DFT results

* orthorhombic MgSiN2 [Pna21], carriers: electrons: HSE06 with spin-orbit coupling where it matters, at 300 K HSE06 electron DOS mass 0.36 m0
* monoclinic zirconium triselenide (ZrSe3) [P21/m], carriers: electrons: HSE06 with spin-orbit coupling where it matters, at 300 K HSE06 electron DOS mass 1.43 m0